Calculated properties

* diamond cubic Si [Fd-3m], Al on Si's site next to interstitial O, charge 0, spin 1/2, about Cs symmetry, nucleus: Si with 4 Si at 2.36 to 2.37 Å, 3.66 Å from the atom with the most spin, mean of 2 alike: PBEsol on HSE06 geometries (remark: this charge is never the stable one; probably depends on the cell's size; sensitive to the k-mesh) spin-up minus spin-down electron count in the atom's Voronoi cell 0.018 electrons